Computed values

Crystal & System & Theory & Remark & ¹⁷O quadrupolar coupling constant C_Q [MHz] & EFG tensor asymmetry \\
\hline
a-InGaZnO₄ model prepared by cooling at 3 K/ps & O atom (neighbours Ga at 1.88 Å (which has 3 O), Ga at 1.89 Å (4 O), In at 2.16 Å (5 O); 2.55 Å from the defect) at interstitial H (charge -1; as H on metal; nearest metals Ga at 1.6 Å, In at 2.1 Å, Zn at 2.6 Å, Zn at 3.2 Å and Zn at 3.3 Å) & r2SCAN meta-GGA & such values missed their lab check; a learned potential made the glass; usually not the lowest form at this charge; includes a lasting rearrangement of the glass & 5.17 & 0.58 \\